Calculated properties

## gaseous 1,2,4,5-C6H2F4, name: 1,2,4,5-tetrafluorobenzene
binary-encounter-Bethe (BEB) theory on G0W0 levels//ωB97X-D3(BJ) results
remark: not checked against measurements
total electron-impact ionization cross section Q_ion(10 eV): 0.0428 Å²
total electron-impact ionization cross section Q_ion(12 eV): 0.441 Å²
total electron-impact ionization cross section Q_ion(15 eV): 1.22 Å²
total electron-impact ionization cross section Q_ion(20 eV): 3.42 Å²
total electron-impact ionization cross section Q_ion(30 eV): 8.10 Å²
total electron-impact ionization cross section Q_ion(50 eV): 13.0 Å²